* interstitial B at the (011) twin boundary in C54 TiSi2, one solute atom per 1.13 nm², with a the shortest axis and c the longest: r²SCAN (remark: not checked against measurements) ΔE_seg for the preferred segregation site, vs an interstitial site in bulk TiSi₂ (<0 = bound) -0.09 eV
* C (interstitial) at the TiSi₂(001)∥TiN(111) coincidence interface (Strukturbericht C54 TiSi₂, Ti-terminated TiN), most stable interstitial site, one solute atom per 1.38 nm², matched at 7:19 surface cells, rotated by 4.2°, TiN strained by -3.1% and -3.6%, with a the shortest axis and c the longest: r²SCAN (remark: not checked against measurements; an idealized interface, with no sites tried inside the TiN; may not be fully relaxed; the host has moments that may be an artifact; the interface was relaxed in a higher electronic state) segregation energy relative to an interstitial site in bulk TiSi₂ (negative = favourable) -2.46 eV
* interstitial C at the metastable form of the coincidence interface of C54 TiSi2(001) with N-terminated wurtzite AlN(000-1), most stable interstitial site, one solute atom per 0.79 nm², matched at 4:9 surface cells, rotated by 0.1°, AlN strained by 2.5% and 1.9%, with a the shortest axis and c the longest: r²SCAN (remark: not checked against measurements; an idealized interface, with no sites tried inside the AlN; the clean interface may be only metastable) segregation energy relative to an interstitial site in bulk TiSi₂ (negative = favourable) -2.05 eV